Simulation summary

| formula | symmetry | functional | V/N [Å³ per atom] |
|---|---|---|---|
| CdZn3Te4 | Pmm2 | r2SCAN meta-GGA | 30 |
| MgZn₂O₃ | Immm | MACE-MPA-0 (machine-learned potential) | 10 |